Within rev-vdW-DF2//r²SCAN+rVV10, the reaction Al(NH3)* + NH3(g) → Al(NH3)2* at a top Al atom (originally bonded to 2 O and 2 F) on amorphous Al₂O₃ film surface carrying 7.2 fluorine atoms per nm² (surface area of 1.11 nm² per cell) (remark: not checked against measurements; a state may be metastable; one patch of a glass that a learned potential made; the surface is metastable, as it has a lower form) is found to have a reaction energy for uptake of the ligand of -1.20 eV.